crystal	space group	case	theory	electron affinity [eV]	measured
KLiZnS₂	I4̄m2	(100) facet, t_film = 7.8 Å	PBEsol+D3(BJ)	2.80	-
wurtzite indium(III) phosphide	-	(112̄0) facet, t_film = 4.2 Å	r2SCAN meta-GGA	3.50	InP (zincblende, F-43m): electron affinity 4.35 eV (300 K)
AlBAs₂	R3m	(112̄0) facet, t_film = 9.2 Å	DFT (PBE)	4.49	-
chalcopyrite AGS	I4̄2d	(110) facet, t_film = 7.9 Å	AM05	3.79	-
RbBr	-	(001) film, about 10 Å thick, with Ag for the outermost Rb	DFT (PBEsol)	5.49	-
corundum-type In2O3	R-3c	(0001) surface, 7.2 Å film	PBEsol+D3(BJ)	5.52	In2O3 (Ia-3): electron affinity 4.5 eV
zinc-blende cadmium(II) telluride	-	(110) facet, t_film = 7.0 Å	HSE06@PBE	3.58	CdTe (zinc blende, F-43m): electron affinity 4.3 eV
In₂AlPAs₂	Cm	(010) facet, t_film = 6.2 Å	HSE06 hybrid DFT	4.53	-